{"compound": "monoclinic phosphorus", "space_group": "Pm, no. 6", "method": "r2SCAN+rVV10", "average QTAIM atomic volume of P [Å^3]": 22.9}
{"compound": "triclinic lithium tantalate", "space_group": "P-1, no. 2", "method": "r2SCAN shifted to the HSE06 gap", "n(589 nm) at 24° from the b axis": 1.86, "refractive index at 589 nm for light polarized at 25° to a": 1.97, "refractive index at 589 nm at 4° to the c axis": 1.99}
{"compound": "cubic Ti8CN7", "space_group": "Fm-3m, no. 225", "method": "r2SCAN", "bulk modulus [GPa]": 293}
{"compound": "monoclinic CsRbSnTeSe2", "space_group": "C2/m, no. 12", "method": "r2SCAN+rVV10", "magnitude of e²qQ/h at the Rb site [MHz]": 5.24, "highest Rb NQR frequency [MHz]": 2.90, "main component Vzz of the EFG tensor at Sn [×10²¹ V/m²]": -12.2, "tin electric field gradient (EFG) asymmetry parameter": 0.79, "main component Vzz of the EFG tensor at Te [×10²¹ V/m²]": 61.2, "tellurium electric field gradient (EFG) asymmetry parameter": 0.06}
{"compound": "orthorhombic Nb4AlC2", "space_group": "Cmcm, no. 63", "method": "r2SCAN", "bulk modulus [GPa]": 215}
{"compound": "hexagonal RaAl2O4", "space_group": "P6322, no. 182", "method": "r2SCAN", "main component Vzz of the EFG tensor at Ra [×10²¹ V/m²]": -25.0, "radium electric field gradient (EFG) asymmetry parameter": 0.00, "main component Vzz of the EFG tensor at Al [×10²¹ V/m²]": 0.69, "aluminum electric field gradient (EFG) asymmetry parameter": 0.00, "magnitude of e²qQ/h at the Al site [MHz]": 2.46, "highest Al NQR frequency [MHz]": 0.739}
{"compound": "monoclinic K3U2PuS6", "space_group": "C2/m, no. 12", "method": "r2SCAN+rVV10", "spontaneous magnetization [T]": 0.40, "spin polarization at EF [%]": 100}
{"compound": "monoclinic CsIn4Cl5", "space_group": "C2/m, no. 12", "method": "HSE06", "theoretical band gap [eV]": 2.60}
{"compound": "ZrRuAs", "space_group": "P-62m", "method": "r2SCAN", "Zr 4d PDOS at EF (states/eV/Zr atom)": 1.02, "Ru 4d PDOS at EF (states/eV/Ru atom)": 1.01, "As 4s PDOS at EF (states/eV/As atom)": 0.028, "As 4p PDOS at EF (states/eV/As atom)": 0.20}
{"compound": "RaEu2F8", "space_group": "C2/m", "system": "151Eu Mössbauer spectrum", "method": "r2SCAN", "isomeric shift of Eu referred to EuF3 [mm/s]": 1.9}
{"compound": "orthorhombic La2Zn3Al5", "space_group": "Ibam, no. 72", "method": "r2SCAN", "bulk modulus [GPa]": 78}
{"compound": "monoclinic Rb3(O2)F5", "space_group": "Cc, no. 9", "method": "r2SCAN shifted to the HSE06 gap", "direct absorption edge (α = 1 μm⁻¹) [eV]": 2.91, "theoretical absorption onset energy minus bandgap [eV]": 0.00, "direct absorption edge (α = 10 μm⁻¹) [eV]": 2.98, "direct contribution to the absorption coefficient at 589 nm [per μm]": 0.00, "photovoltaic efficiency limit of a 0.5 μm film from direct optical transitions [%]": 2.9}
{"compound": "Ta3NbSn", "space_group": "C2/c", "method": "r2SCAN", "Ta 5d PDOS at EF (states/eV/Ta atom)": 0.77, "Nb 4d PDOS at EF (states/eV/Nb atom)": 0.91, "Sn 5s PDOS at EF (states/eV/Sn atom)": 0.018, "Sn 5p PDOS at EF (states/eV/Sn atom)": 0.14}
{"compound": "monoclinic Pb4O2SCl2", "space_group": "C2/m, no. 12", "method": "r2SCAN+rVV10 shifted to the HSE06 gap", "refractive index extrapolated to infinite wavelength": 2.47, "high-frequency relative permittivity": 6.12, "n at 589 nm": 2.67, "long-wavelength birefringence": 0.175, "Δn(589 nm)": 0.258, "direct absorption edge (α = 1 μm⁻¹) [eV]": 2.49}
{"compound": "cubic HfCo5", "space_group": "F-43m, no. 216", "method": "r2SCAN", "remark": "metallic, and in good metals electrons carry most of the heat", "K/G": 2.61, "P-wave velocity VP [km s⁻¹]": 5.09, "transverse sound velocity [km s⁻¹]": 2.56, "mean sound velocity vm [km s⁻¹]": 2.88, "Debye temperature [K]": 369, "minimum lattice thermal conductivity κ_min [W/(m K)]": 1.1}
{"compound": "Sc3Mg3CuGe2", "space_group": "P-62m", "method": "r2SCAN", "ωp [eV]": 1.80, "root-mean-square Fermi velocity [×10⁵ m/s]": 2.99, "ρ0 × λ [×10⁻¹⁶ Ω m²]": 51.7, "minimum plasma frequency [eV]": 1.36, "maximum plasma frequency [eV]": 2.47, "resistivity–mean free path product along the best axis [×10⁻¹⁶ Ω m²]": 32.4}